When TiTaRhAu (P4mm) is calculated with r2SCAN meta-GGA, the magnitude of the Au quadrupole coupling constant is 308 MHz and the highest nuclear quadrupole resonance frequency of gold is 154 MHz.
When AuCuBa$_2$ (Pmc2$_1$) is calculated with r2SCAN meta-GGA, the magnitude of the Au quadrupole coupling constant is 254 MHz and the highest nuclear quadrupole resonance frequency of gold is 137 MHz.
When AuMoZr$_6$ (I4/mmm) is calculated with r2SCAN meta-GGA, the magnitude of the Au quadrupole coupling constant is 11.5 MHz and the highest nuclear quadrupole resonance frequency of gold is 5.73 MHz.
We ran r2SCAN meta-GGA on Pt$_2$Hf$_2$Sc (P4/mbm) and found that its magnitude of the Hf quadrupole coupling constant is 1347 MHz, its highest nuclear quadrupole resonance frequency of hafnium is 285 MHz, its main component V$_{zz}$ of the EFG tensor at Pt is 35.5 ×10²¹ V/m² and its asymmetry parameter η of the Pt EFG tensor is 0.18.
We ran r2SCAN meta-GGA on Cs2AuBrF8 (Immm) and found that its magnitude of the Au quadrupole coupling constant is 197 MHz and its highest nuclear quadrupole resonance frequency of gold is 100 MHz.
We ran r²SCAN+rVV10 on LiHgSnI3 (P21/m) and found that its magnitude of the Hg quadrupole coupling constant is 14.5 MHz and its highest nuclear quadrupole resonance frequency of mercury is 7.78 MHz.
We ran r2SCAN meta-GGA on IrMnCaSi$_2$ (I$\bar{4}$m2) and found that its magnitude of the Mn quadrupole coupling constant is 4.54 MHz, its highest nuclear quadrupole resonance frequency of manganese is 1.36 MHz, its main component V$_{zz}$ of the EFG tensor at Ir is 4.26 ×10²¹ V/m², its asymmetry parameter η of the Ir EFG tensor is 0.00, its magnitude of the Ir quadrupole coupling constant is 84.1 MHz and its highest nuclear quadrupole resonance frequency of iridium is 42.0 MHz.
When Sc3Ir2In3 (P-62m) is calculated with r2SCAN meta-GGA, the magnitude of the Ir quadrupole coupling constant is 338 MHz and the highest nuclear quadrupole resonance frequency of iridium is 169 MHz.
We ran r2SCAN meta-GGA on Ga$_2$ZnAuLa (I$\bar{4}$m2) and found that its magnitude of the Au quadrupole coupling constant is 128 MHz and its highest nuclear quadrupole resonance frequency of gold is 64.0 MHz.
When C$_{10}$H$_8$HgI$_2$N$_2$S$_2$ (C2/c) is calculated with r²SCAN+rVV10, the magnitude of the Hg quadrupole coupling constant is 252 MHz and the highest nuclear quadrupole resonance frequency of mercury is 126 MHz.
We ran r2SCAN meta-GGA on AuPt$_3$Sr$_2$Ge$_4$ (P$\bar{4}$m2) and found that its magnitude of the Au quadrupole coupling constant is 100 MHz and its highest nuclear quadrupole resonance frequency of gold is 50.1 MHz.
When Au$_2$IrLa$_6$ (P2$_1$/c) is calculated with r2SCAN meta-GGA, the magnitude of the Au quadrupole coupling constant is 188 MHz and the highest nuclear quadrupole resonance frequency of gold is 105 MHz.